Simulation summary

Q: What does DFT (r2SCAN) give for interstitial O at the Σ5 (210)[001] STGB in CaF2-type NiSi2 (energetically preferred site, 1.30 nm² of boundary area per solute atom)?
A: The shortest O-Si distance from the solute is 1.71 angstrom, the shortest O-Ni distance from the solute is 2.14 angstrom, the Bader charge of solute O is -1.66 e and the atomic volume of the O solute (Voronoi) is 14.1 Å³.

Q: What does a collision-limit estimate on CCSD(T)//PBE0-D3(BJ) give for the gas-phase reaction MgCp2(NH2Me) → MgCp2 + MeNH2 (remark: not checked against measurements)?
A: The log10(k∞,max/s⁻¹) at 200 °C is 12.4.

Q: What does r2SCAN with spin–orbit coupling + Boltzmann transport with a constant mean free path give for Y3Ni4B4C3 (I4/mmm) (cell and coordinates from the r²SCAN meta-GGA) (remark: the same calculation in r2SCAN missed its lab check)?
A: The single-band carrier concentration at 295 K from the absolute value of the mean RH is 0.963 ×10²² cm⁻³ and the μH/λ at 295 K (mean free path λ in nm) is 3.14 cm² V⁻¹ s⁻¹.

Q: What does rev-vdW-DF2//r2SCAN+rVV10 give for the etch step (*O)(*Si)(*SiH)SiH + HCl(g) → (*O)(*SiH)SiHCl + *SiH (HCl breaking the Si-Si back bond; O inserted in one of its back bonds) on H-Si(100) surface (2×1, 1 H on each dimer atom) (computational cell spanning 1.18 nm² in the surface plane) (remark: r2SCAN+rVV10 missed its lab check on barriers)?
A: The reaction barrier measured from the adsorbed initial state is 1.34 eV, the TS energy relative to isolated reactants is 1.17 eV, the back-reaction barrier is 2.01 eV and the overall reaction barrier, taken as the greatest climb from any state to one after it is 1.34 eV.

Task: estimate the DFT (r2SCAN) result for an O atom (bonded to 4 In and 1 Ga; to 3 In and 1 Ga without the defect; 3.34 Å from the defect) at interstitial H (charge -1; as a hydroxyl; nearest metals Ga at 2.5 Å, In at 2.7 Å, In at 3.0 Å, In at 3.0 Å and In at 3.3 Å) in amorphous mixed oxide of indium, gallium and zinc in the atomic proportions 3:1:1 (remark: such values missed their lab check; a learned potential made the glass; it may ionize in a larger cell; metals trap two of the electrons, and in HSE06 such forms are almost never as stable as charge +1; includes a lasting rearrangement of the glass; the sign means little, as η is near 1).
Answer: C_Q(¹⁷O) -1.75 MHz and electric-field-gradient (EFG) asymmetry η 0.98

Task: estimate the r2SCAN+rVV10 result for a substrate-free Hf0.5Zr0.5O2 film with a thickness of 6 cation layers, cut parallel to the (001) plane of the polar Pca21 crystal (polar axis c, Hf and Zr in alternate planes, at -3% biaxial strain, bare, faces named by its polarization as cut) (remark: not checked against measurements; the film left that phase as it relaxed, and what it became depends on the search).
Answer: half the slab's total excess 2D stress along the 4.89 Å lattice vector (tensile positive) 3.06 N/m, excess stress per surface transverse to the 4.89 Å cell edge (positive values tensile) 13.14 N/m and unsigned excess shear stress τ per film face along the cell's 4.89 Å side 6.04 N/m

Q: What does LAK + Boltzmann transport with a constant mean free path give for Li4Sr3Sb4 (Immm) (r2SCAN structure, axes a < b < c) (remark: the same calculation in r2SCAN missed its lab check; without dispersion, so weakly bound layers or chains may lie too far apart; its Fermi surface is small, so slight doping could change this greatly; so anisotropic that a polycrystal's value can lie far from the mean)?
A: The single-band carrier concentration at 295 K from the absolute value of the mean RH is 0.0600 ×10²² cm⁻³ and the μH/λ at 295 K (mean free path λ in nm) is 4.31 cm² V⁻¹ s⁻¹.

Q: What does r2SCAN+rVV10//rev-vdW-DF2 give for the elementary step Mo(HCl)(NH)Cl3* → Mo(NH)Cl3* + HCl* on the Mo/N termination of β-Mo2N(001) (remark: the same calculation in rev-vdW-DF2 missed its lab check; only an estimate, as no saddle converged)?
A: The activation energy from the adsorbed reactant is 0.46 eV.

Task: estimate the DFT (r2SCAN) result for an O atom (bonded to 4 In at 2.16 to 2.23 Å) in amorphous mixed oxide of indium, gallium and zinc in the atomic proportions 3:1:2 (sample 6, generated by quenching, no defect introduced) (remark: such values missed their lab check; a learned potential made the glass).
Answer: C_Q(¹⁷O) 2.85 MHz and electric-field-gradient (EFG) asymmetry η 0.66

Task: estimate the r2SCAN+rVV10 in VASP result for SiH4 adsorbed on fluorinated β-Ga2O3(010), with 2.9 terminal F and 8.7 bridging F per nm² (coverage 0.73 per nm², intact) (remark: not checked against measurements; the surface is metastable, as it has a lower form).
Answer: adsorbate binding energy Eb (more negative = stronger binding) -0.65 eV

Task: estimate the r2SCAN+rVV10 result for Ge-doped m-ZrO2 (space group P21/c), 6.25 cat.% Ge, with uncompensated O vacancies at 3.12% of O sites (fully relaxed, single Zr30Ge2O62 SQS).
Answer: Z*(Ge), mean 2.86 e, Z*(Zr), mean 5.31 e and Z*(O), mean -2.66 e

Task: estimate the r2SCAN+rVV10 result for one Ti atom on free-standing pristine monolayer 1H-MoS2, at 2% biaxial tension (at the transition state for passing through).
Answer: out-of-plane distance from the centre plane of the sheet 0.82 angstrom, Bader charge of Ti 1.53 e, Hirshfeld atomic spin moment, Ti 0.00 μ_B, total spin moment of the cell 0 μ_B, r_min(Ti–S) 2.22 angstrom and r_min(Ti–Mo) 2.49 angstrom

Q: What does PBEsol on rescaled r2SCAN geometries give for Cl bound to the Al vacancy in Mo3Al (Pm-3n) (Cl coordination: 11 Mo, incl. E_f(V_Al) vs. elemental Al, Cl source: HCl, H2 released) (remark: not checked against measurements)?
A: The heat of solution without zero-point correction is 5.07 eV and the energy of dissolution (r2SCAN ZPVE included) is 5.05 eV.

Q: What does DFT (r2SCAN) give for polar orthorhombic (Pca21) HfO2 with Al on 6.25% of the cation sites and compensating vacancies on 1.56% of the O sites, with the dopants filling adjacent cation planes in turn, normal to the polar phase's c axis (stress-free, Hf30Al2O63 cell) (remark: not checked against measurements)?
A: The Hill-averaged bulk modulus is 193 GPa and the arithmetic mean of the Voigt and Reuss shear moduli is 100 GPa.

Q: What does hybrid DFT (HSE06) give for the (B_Si–H_i) defect complex in disilicon dinitride oxide (Cmc21) (charge -1, spin 1/2, about C1 symmetry, nucleus: O with 1 B at 1.48 Å and 1 Si at 1.60 Å, 2.29 Å from the atom with the most spin) (remark: this charge is never the stable one)?
A: The ¹⁷O HFC principal value Aii (lowest in magnitude) is -14.9 MHz, the ¹⁷O A-tensor eigenvalue of intermediate magnitude is -15.0 MHz, the ¹⁷O HFC principal value Aii (greatest in magnitude) is -36.1 MHz and the core-polarization contribution to the ¹⁷O isotropic hyperfine coupling constant is 5.29 MHz.

Q: What does r2SCAN+rVV10 give for the etch step H(g) → H (on its neighbour Ge), with the surface's Ge-Ge parted (the first reaction of H• near the Ge-Ge back bond of (*Ge)2GeH2; once the site has reacted with 1 H2) on Si0.5Ge0.5(100)-(2×1), with one H on each dimer atom (1.22 nm² cell) (remark: this method missed its lab check on barriers; another bond may react more easily; no saddle was found; one random arrangement of the alloy; semilocal DFT tends to lower or remove radicals' barriers)?
A: The Ea from the initial state of the path is 0.00 eV.